Calculated properties

Formula; Symmetry; System; Method; Remark; Result
monoclinic HfO2; P21/c; C on O's site next to F on O's site, charge 0, spin 1/2, on the O site with 4 Hf at a mean 2.20 Å and the O site with 3 Hf at a mean 2.08 Å, about C1 symmetry; HSE06; this charge is never the stable one; "total spin population on the C atoms 0.68 electrons; total spin population on the F atoms 0.00 electrons; total spin population on the Hf atoms 0.14 electrons; total spin population on the O atoms 0.18 electrons"
bare Mo(110) surface; -; reaction RuCpEt(CO)2 → Ru(C5H5)(CO)2* + Et* (RuCpEt(CO)2 = dicarbonyl(cyclopentadienyl)(ethyl)ruthenium), cell footprint 1.12 nm², gas pressure set to 10 Pa; transition-state theory on r2SCAN+rVV10; "this method missed its lab check on sticking probabilities; with estimated vibrations"; "log₁₀ of the net reaction rate per surface site (s⁻¹) at 150 °C, side reactions ignored 4.2; log₁₀ of the net reaction rate per surface site (s⁻¹) at 250 °C, side reactions ignored 4.2; log₁₀ of the net reaction rate per surface site (s⁻¹) at 350 °C, side reactions ignored 4.1; log₁₀ of the net reaction rate per surface site (s⁻¹) at 450 °C, side reactions ignored 4.1"
amorphous indium gallium zinc oxide with an atomic ratio of In:Ga:Zn = 4:2:3; -; "O atom (of a hydroxyl; neighbours Zn at 2.09 Å (which has 5 O), In at 2.18 Å (6 O), In at 2.34 Å (6 O); H at 0.994 Å; 0.99 Å from the defect) at interstitial H (charge +1; as a hydroxyl; nearest metals Zn at 2.3 Å, In at 2.6 Å, In at 2.6 Å, Zn at 2.6 Å and In at 3.0 Å)"; r2SCAN ΔSCF; "a learned potential made the glass; the structure isn't a minimum in HSE06; includes a lasting rearrangement of the glass; without the cell's charged background, about 0.2 eV higher per unit of positive charge"; ΔEB(O 1s) with respect to the pristine-film O average 0.95 eV
bare Si(100), with buckled dimers (p(2×2)); -; "Se atom (in HSe; bonded to H, and to Si of the surface) of reacted H2Se (split into HSe (on Si) and H (on Si)), coverage 0.85 per nm²"; HSE06 ΔSCF on r2SCAN+rVV10 geometries; "not checked against measurements; other products may be lower"; Se 3d5/2 binding energy shift relative to Se bonded to 2 H in gas-phase H2Se -2.94 eV
reaction PtF6(g) + 5/2 SiH2Cl2(g) → PtSi(s) + 3/2 SiF4(g) + 5 HCl(g); -; -; r2SCAN+rVV10//rev-vdW-DF2; this method missed its lab check, putting depositions too far uphill; "reaction energy without zero-point or thermal corrections -14.47 eV; ΔG at 200 °C with each gas at 1 bar -16.15 eV; ΔG at 300 °C with each gas at 1 bar -16.49 eV; ΔG at 400 °C with each gas at 1 bar -16.82 eV"
amorphous indium gallium zinc oxide with an atomic ratio of In:Ga:Zn = 3:1:1; -; O atom (bonded to 3 In at 2.06 to 2.17 Å), quenched, defect-free, sample ID 1; HSE06 on r2SCAN geometries; "such values missed their lab check; a learned potential made the glass"; ¹⁷O C_Q 6.55 MHz
4H-SiC; -; Zn interstitial (Zn_i), 4H polytype, +2 charge state, free-carrier scattering neglected, directionally averaged; HSE06 (partly with r2SCAN force constants) + T-matrix and Boltzmann transport; "the same calculation in r2SCAN missed its lab check on dopants that give free carriers; the defect's scattering is probably a little low; rough, as it's largely extrapolated to long waves"; phonon thermal conductivity at 300 K and a defect density of 1 × 10²¹ cm⁻³ 69.3 W m⁻¹ K⁻¹
Ag3 cluster on Ag(111); -; putative global minimum, unreacted with the surface; PBEsol; the same calculation in r2SCAN+rVV10 missed its lab check; "binding energy per atom relative to isolated adatoms (positive = bound) 0.15 eV; ΔE for detaching one adatom to infinite separation on the surface 0.30 eV; energy per atom relative to the bulk metal 0.60 eV; Eb/n relative to isolated gas-phase atoms (positive = bound) 2.49 eV"
Al(CH3)BrCl(ads) → AlBrCl(ads) + CH3(ads) on mixed-terminated (Al/Sc) Al3Sc(111); -; -; harmonic transition-state theory on r2SCAN+rVV10//rev-vdW-DF2; the same calculation in rev-vdW-DF2 missed its lab check on barriers; "lg(k_fwd/s⁻¹) at 200 °C 3.4; lg(k_fwd/s⁻¹) at 300 °C 5.0; lg(k_fwd/s⁻¹) at 400 °C 6.0; log10 of the reverse rate constant in s⁻¹ at 300 °C, per site at unit coverages 7.8; log10 of the probability of reaction per surface impingement from the gas at 300 °C 0.0"
the gas-phase ion-pair formation e⁻ + InMeI → InMe⁺ + I⁻ + e⁻; -; -; r2SCAN-D4//ωB97X-D3(BJ); not checked against measurements; Eth (thermochemical, 0 K) 6.14 eV
BCl3/a-SiO2 (4.1 F nm⁻²); -; adsorbed as the whole molecule, 0.69 per square nanometre; r2SCAN+rVV10; "one small patch, and a learned potential made the glass; the surface is metastable, as it has a lower form; at best metastable, as a reacted form is lower in r2SCAN+rVV10"; "adsorption-induced deformation energy of the surface 0.01 eV; ΔE_def of the adsorbate 0.00 eV; E_int between the deformed adsorbate and surface -0.50 eV; nonlocal correlation contribution to the adsorption energy (dispersion) -0.36 eV; ΔZPVE upon adsorption 0.02 eV; highest harmonic vibrational frequency of the adsorbate 948 cm^-1"
Cu2O(100) model of the Cu native oxide, with 5.6 bridging OH sites per nm²; -; "reaction [C2H5O]* + HfCl4 → Cl* + [C2H5O]HfCl3 at a full inhibitor layer of ethanol (bound by EtOH + OH* → C2H5O* + H2O; 5.6 per nm²), surface cell area 1.43 nm²"; r2SCAN+rVV10; "not checked against measurements; other bonds change too; the separated products may be too high"; ΔE_rxn (separated reactants → separated products) -0.53 eV